DFT results

compound  symmetry  system  functional  result
NaSmTe2 (sodium samarium telluride)  #166  (11-20) surface plane, 4.5 Å film  DFT-HSE06  maximum site-projected spin moment 5.204 Bohr magnetons
VB3 (vanadium boride)  #166  -  DFT-r2SCAN  DOS within ~0.4 eV of EF 0.197 states/eV per atom